When ordered Ga₁.₅Al₀.₅O₃ [#8] (uniaxially strained by +2% along [001]) is calculated with DFT (PBEsol), the atomic volume is 10 Å^3/atom.
We ran DFT (PBEsol) on GeSi₂ [#8] (biaxially strained by +1.5% in the (001) plane) and found that its maximum first-shell bond length around germanium is 2.461 Å and its strain component in the direction normal to (001) is -1.087 %.
When BiVSe₄ [#187] is calculated with DFT-LDA, the density of states within about 0.2 eV of the Fermi energy is 0.696 states/eV per atom, the spin polarization P close to the Fermi level is -23.64 % and the highest spin magnetic moment among all atomic sites is 0.707 μB.
When Pt₃ZnO₆ [#65] is calculated with MACE-MPA-0 (machine-learned potential), the E_form is -0.8 eV atom⁻¹.